Q: What does DFT (PBEsol) give for ScFe2 in Fd-3m, no. 227?
A: The density is 6.49 g/cm³, the energy above competing phases is -109 meV/atom and the states at Fermi level is 0.70 per eV per atom.

Q: What does DFT (r2SCAN) give for Mg3SbN in Pm-3m, no. 221?
A: The density is 4.25 g/cm³, the energy above competing phases is -35 meV/atom and the cohesive energy is 3.25 eV/atom.

Task: estimate the DFT (r2SCAN) result for RaGe in P212121, no. 19.
Answer: density 6.92 g/cm³, energy above competing phases 44 meV/atom and cohesive energy 3.17 eV/atom

Task: estimate the DFT (r2SCAN) result for Ba13Au14Bi14 in P-3m1, no. 164.
Answer: density 9.19 g/cm³, energy above competing phases 19 meV/atom, cohesive energy 3.46 eV/atom and states at Fermi level 0.13 per eV per atom